Simulation summary

Zr₂Ru₅ZnB₂ (space group No. 127) was studied in r2SCAN meta-GGA, where its Drude plasma frequency equals 3.47 eV, its root-mean-square Fermi velocity equals 2.90 ×10⁵ m/s, its product of electrical resistivity ρ and carrier mean free path λ equals 13.1 ×10⁻¹⁶ Ω m², its lowest plasma frequency ω_p equals 2.89 eV, its highest plasma frequency ω_p in any direction equals 4.40 eV and its ρ_0λ along the best axis equals 8.90 ×10⁻¹⁶ Ω m². Within r2SCAN meta-GGA, NiIr₃ (space group No. 139) is found to have an absorptive part of the interband relative permittivity at 0.5 eV of 202, an absorptive part of the interband relative permittivity at 0.75 eV of 131, an absorptive part of the interband relative permittivity at 1 eV of 93, an absorptive part of the interband relative permittivity at 1.25 eV of 61, an absorptive part of the interband relative permittivity at 1.5 eV of 52 and an absorptive part of the interband relative permittivity at 2 eV of 35. BaCu2V2O8 (space group P-1) was studied in r2SCAN meta-GGA, where its hole effective mass m_h* at 6° from the b* axis equals 9.3 m₀ and its hole eff. mass (2° from a) equals 13 m₀. Within r2SCAN meta-GGA, CaLa15Y4 (space group P4/mmm) is found to have a number of 5d electrons per lanthanum atom in filled states of 2.3, a mean energy of the filled lanthanum 5d states measured from the Fermi level of -0.96 eV, a number of 4f electrons per lanthanum atom in filled states of 0.1, a mean energy of the filled lanthanum 4f states measured from the Fermi level of -0.67 eV, a number of 4d electrons per yttrium atom in filled states of 1.8 and a mean energy of the filled yttrium 4d states measured from the Fermi level of -0.88 eV. SrCu2OSe (space group Cmcm) was studied in r2SCAN meta-GGA, where its absolute value of the nuclear quadrupole coupling constant of copper equals 22.1 MHz, its highest zero-field quadrupole resonance frequency of the Cu nuclei equals 11.2 MHz, its electric field gradient (EFG) V_zz at oxygen nuclei equals 8.17 ×10²¹ V/m², its O-site field-gradient asymmetry parameter equals 0.18, its absolute value of the nuclear quadrupole coupling constant of oxygen equals 5.06 MHz and its highest zero-field quadrupole resonance frequency of the O nuclei equals 1.51 MHz. CaFeP₄O₁₂ (space group No. 15) was studied in r2SCAN+U, where its electric field gradient (EFG) V_zz at calcium nuclei equals -1.84 ×10²¹ V/m², its Ca-site field-gradient asymmetry parameter equals 0.24, its absolute value of the nuclear quadrupole coupling constant of calcium equals 1.82 MHz, its highest zero-field quadrupole resonance frequency of the Ca nuclei equals 0.388 MHz, its electric field gradient (EFG) V_zz at iron nuclei equals 17.0 ×10²¹ V/m² and its Fe-site field-gradient asymmetry parameter equals 0.05. Ca₂Au₂Pb (space group No. 127) was studied in r2SCAN meta-GGA, where its ⟨q_Bader⟩(Ca) equals 1.41 e, its ⟨q_Bader⟩(Au) equals -1.18 e and its ⟨q_Bader⟩(Pb) equals -0.46 e. Rb₂Cd₃ZnF₁₂ (space group No. 166) was studied in HSE06 hybrid DFT, where its calculated E_g (one spin channel) equals 6.49 eV. Within HSE06 hybrid DFT, Ce₃ZrO₇ (space group No. 63) is found to have a calculated bandgap energy of 0.4 eV. Within r2SCAN meta-GGA, Ca2AlF8 (space group C2/m) is found to have a formation energy from the elements of -3.7 eV/atom. AlSiAsS (space group No. 156) was studied in r2SCAN+rVV10, where its G equals 21.1 GPa, its elastic modulus (E) equals 52.7 GPa, its Poisson ratio (ν) equals 0.25, its theoretical density equals 2.97 g cm⁻³, its inverse volume compressibility equals 24.6 GPa and its elastic anisotropy index Aᵁ equals 7.6. Ba(OH)I (space group No. 62) was studied in r2SCAN + SOC, where its spin splitting of the valence band equals 0.00 meV, its VB spin-splitting coefficient α equals 0.00 eV Å, its conduction-band spin splitting equals 0.00 meV and its spin-splitting parameter α of the conduction band equals 0.00 eV Å. La₂Pd₄AuP₃ (space group No. 115) was studied in r2SCAN meta-GGA, where its number of 5d electrons per gold atom in filled states equals 9.7, its mean energy of the filled gold 5d states measured from the Fermi level equals -4.69 eV, its number of 3p electrons per phosphorus atom in filled states equals 3.7 and its mean energy of the filled phosphorus 3p states measured from the Fermi level equals -3.84 eV. PuVO₅ (space group No. 15) was studied in r2SCAN+U, where its width of the fully spin-polarized energy window below the VBM equals 0.73 eV and its CBM offset between the two spin channels equals 0.83 eV. Mn9Co7 (space group Pm-3m) was studied in r2SCAN meta-GGA, where its mean Mn Bader volume equals 11.1 Å^3 and its mean Co Bader volume equals 12.7 Å^3. CoRhTe₄ (space group No. 10) was studied in r2SCAN+rVV10, where its resistivity–mean free path product along the worst axis equals 27.7 ×10⁻¹⁶ Ω m².